First-principles data

We ran PBE+D3(BJ) on WHfSe<sub>2</sub>Te<sub>2</sub> (No. 187) (+2% uniaxial strain parallel to [11-20]) and found that its average DOS within approximately ±0.2 eV of the Fermi level is 0.573 states/eV per atom, its E<sub>strained</sub> − E<sub>unstrained</sub> is 0.418 meV atom⁻¹ and its tension-positive uniaxial stress is 0.352 GPa.

We ran DFT (PBEsol) on TiNbMo<sub>2</sub> (No. 44) (+0.8% uniaxial strain parallel to [100]) and found that its average DOS within approximately ±0.2 eV of the Fermi level is 0.851 states/eV per atom, its Fermi-surface average of v<sub>F</sub> is 4.319 10⁵ m/s, its E<sub>strained</sub> − E<sub>unstrained</sub> is 0.625 meV atom⁻¹ and its tension-positive uniaxial stress is 1.860 GPa.

When SrIn<sub>2</sub>Ag (No. 123) (uniaxial [100] strain of +3%, laterally clamped) is calculated with r2SCAN meta-GGA, the average DOS within approximately ±0.2 eV of the Fermi level is 0.366 states/eV per atom and the Fermi-surface average of v<sub>F</sub> is 6.908 10⁵ m/s.

When AgCuPdSn (No. 160) (at a pressure of 6 GPa) is calculated with r2SCAN meta-GGA, the average DOS within approximately ±0.2 eV of the Fermi level is 0.302 states/eV per atom.

When ZnCu<sub>2</sub>WO<sub>4</sub> (No. 123) is calculated with PBE+U, the average DOS within approximately ±0.2 eV of the Fermi level is 0.447 states/eV per atom.

We ran r2SCAN meta-GGA on RuWO5 (Amm2) and found that its average DOS within approximately ±0.2 eV of the Fermi level is 0.233 states/eV per atom.

We ran r2SCAN meta-GGA on TaBiI (P3m1) and found that its average DOS within approximately ±0.2 eV of the Fermi level is 0.681 states/eV per atom and its Fermi-surface average of v<sub>F</sub> is 4.184 10⁵ m/s.

We ran DFT (PBEsol) on rock-salt titanium carbide and found that its average DOS within approximately ±0.2 eV of the Fermi level is 0.151 states/eV per atom, its Fermi-surface average of v<sub>F</sub> is 5.609 10⁵ m/s, its Hill shear modulus is 190.2 GPa, its E<sub>Hill</sub> is 461.0 GPa, its stiffness matrix element C11 is 556.3 GPa and its stiffness matrix element C12 is 121.8 GPa. As measured, TiC (Fm-3m) has a shear modulus of 186 GPa (single crystal, 298 K), a Young's modulus of 451 GPa (fcc), a C11 of 500 GPa (cubic, single crystal, 298 K) and a C12 of 113 GPa (NaCl structure).